DFT results

Formula & Space group & Case & Method & Theoretical bandgap [eV] \\
\hline
CaMg2Bi2 & P-3m1 & uniaxially strained by +1% along [1-100] & GW (G0W0 from PBEsol) & 1.0 \\